First-principles data

MnBN2 in P-6m2, #187
functional: rVV10
remark: doubtful
unit-cell parameter c: 7.266 Å

Mn6AuGaC2 in P4/mmm, #123, -0.5% biaxial strain in the (100) plane
functional: DFT (PBE)
unit-cell parameter c: 7.724 Å
calculated density: 8.705 g/cm³
mean nearest-neighbour (NN) spacing: 2.097 Å
shortest C–neighbor distance in the first coordination shell: 1.927 Å
longest C–neighbour distance in the first coordination sphere: 1.972 Å
perpendicular strain ε_⊥ along the (100) normal: 0.435 %